First-principles data

A random alloy of Zn1.5Mg0.5PN3 [Cmc21] was studied in r2SCAN, where its volume equals 10.5 Å³/atom.

YScO3 [Pnma] was studied in r2SCAN with HSE06 band edges, where its n type limit below conduction band equals 0.69 eV.

Within r2SCAN with HSE06 band edges, an interstitial Li atom (Li_i) in cubic ScF3 (remark: further charges may be stable) is found to have a zero phonon line (hole capture at charge 0) of 6.80 eV, a relaxation energy (hole capture at charge 0) of 1.54 eV, a mean phonon energy (hole capture at charge 0) of 70 meV, a classical barrier to nonradiative capture (hole capture at charge 0) of 4.50 eV, an emission peak if radiative (hole capture at charge 0) of 5.26 eV and an emission width at 300 K (hole capture at charge 0) of 0.83 eV.

Within r2SCAN, the (11-20) surface plane of CaY2ZrO6 [#146] (outermost layer O, subsurface O and O, from the bulk band edges) is found to have an electron affinity of 1.41 eV.

Cl on O's site in X2-Y2SiO5 [C2/c] (site 8f at 0.09 0.5 0.14) was studied in r2SCAN with HSE06 band edges, where its zero phonon line (hole capture at charge -1) equals 4.32 eV, its relaxation energy (hole capture at charge -1) equals 1.55 eV, its mean phonon energy (hole capture at charge -1) equals 63 meV, its lower bound on the Huang Rhys factor (hole capture at charge -1) equals 24.5, its classical barrier to nonradiative capture (hole capture at charge -1) equals 1.24 eV and its emission peak if radiative (hole capture at charge -1) equals 2.77 eV.

Within r2SCAN+rVV10, a small hole polaron in YSc2In3Se6 [#12] (remark: no self-trapped carrier was found) is found to have a trapping energy of 0.00 eV.

Within RPA+ on HSE06's orbitals, migration of the N_O–V_O pair in ZrO2 (monoclinic, singly positive) (remark: this method missed its lab check) is found to have a migration barrier (within the (1 0 0) plane) of 2.20 eV.

Within r2SCAN with HSE06 band edges, a H vacancy (V_H) in collinsite (Ca2Mg(PO4)2·2H2O) (Wyckoff 2i, x = 0.08, y = 0.17, z = 0.68, growth conditions giving the defect its lowest formation energy) is found to have a formation energy with Fermi level at valence band top (charge +1) of 1.02 eV, a formation energy with Fermi level at valence band top (charge 0) of 1.92 eV and a formation energy with Fermi level at valence band top (charge -1) of 3.78 eV.

Within HSE06, Mg vacancy in MgCdTe2 [I-42d] (remark: further charges may be stable) is found to have a transition level above valence band (+2/0) of 0.50 eV, a transition level below conduction band (+2/0) of 1.95 eV, a transition level above valence band (0/-2) of 0.94 eV and a transition level below conduction band (0/-2) of 1.51 eV.

N on O's site in Sr2In2O5 [C2/m] (site 4i at 0.35 0 0.08) was studied in r2SCAN with HSE06 band edges, where its unpaired electrons (charge +1) equals 2, its unpaired electrons (charge 0) equals 1 and its unpaired electrons (charge -1) equals 0.00.

The (001) surface plane of Hf3NiSb7 [#62] (outermost layer Sb, subsurface HfNiSb, Sb and Sb) was studied in r2SCAN, where its outer atoms move out from slab middle (Sb) equals 0.11 Å.

La2Mo2O9 [#1] was studied in r2SCAN, where its calculated band gap equals 3.11 eV.

Within HSE06, N on O's site in α-quartz SiO2 [P3221] is found to have a zero phonon line (electron capture at charge 0) of 4.06 eV, a relaxation energy (electron capture at charge 0) of 1.43 eV, a mean phonon energy (electron capture at charge 0) of 100 meV, a lower bound on the Huang Rhys factor (electron capture at charge 0) of 14.2, a classical barrier to nonradiative capture (electron capture at charge 0) of 1.21 eV and an emission peak if radiative (electron capture at charge 0) of 2.63 eV.

The (01-12) surface plane of Mn3CrO6 [#148] (outermost layer O, subsurface O and Mn) was studied in r2SCAN+U, where its outer atoms move out from slab middle (O) equals -0.12 Å.

The (001) surface plane of Ba2NiF6 [#139] (outermost layer NiF2, subsurface F, from the bulk band edges) was studied in HSE06, where its ionization potential equals 7.16 eV.

A dilute Ga solute in orthorhombic NiGe [Pnma] was studied in r2SCAN (remark: it replaces Ge), where its heat of solution at saturation equals 0.05 eV and its change of volume equals -0.8 Å³ per solute atom.

An interstitial H atom (H_i) in delafossite AgInO2 [#166] was studied in DD-RSH-CAM, where its transition level above valence band (+1/0) equals 2.30 eV and its transition level below conduction band (+1/0) equals 0.06 eV.

Within PBE0, C on B's site next to a vacancy of B in BN [F-43m] is found to have a binding energy (positive if they attract) (C_B(+1) + v_B(0) → C_B–v_B(+1)) of 0.19 eV, a binding energy (positive if they attract) (C_B(+1) + v_B(-1) → C_B–v_B(0)) of 1.30 eV and a binding energy (positive if they attract) (C_B(+1) + v_B(-2) → C_B–v_B(-1)) of 1.87 eV.

Within r2SCAN with HSE06 band edges, Li at the Zn position (Li_Zn) in Zn8TeSe7 [#216] (Wyck. 16e, frac. coords 0.62 0.62 0.62, defect's lowest-energy growth limit) is found to have a formation energy with Fermi level in mid gap of 0.08 eV.

Ca2NiNbO6 [#11] was studied in r2SCAN+U, where its magnetisation equals 0.10 T and its spin polarisation at Fermi level equals 100 %.

Within r2SCAN, the (110) surface plane of CuCd2InS4 [#121] (outermost layer CuInS2, subsurface S, from the bulk band edges) is found to have an electron affinity of 4.78 eV.

Within DD-RSH-CAM, an Ag vacancy (V_Ag) in AgCuHgGeS4 [#82] is found to have a transition level above valence band (0/-1) of 0.04 eV and a transition level below conduction band (0/-1) of 1.29 eV.

Within r2SCAN, the (0001) surface plane of AgCuAl2O4 [#187] (outermost layer half a layer of Ag, subsurface O) is found to have a work function of 3.75 eV.

Within r2SCAN+rVV10 with HSE06 band edges, an interstitial H atom (H_i) in CuScSb2S5 [#36] is found to have a transition level above valence band (+1/-1) of 1.01 eV and a transition level below conduction band (+1/-1) of 0.56 eV.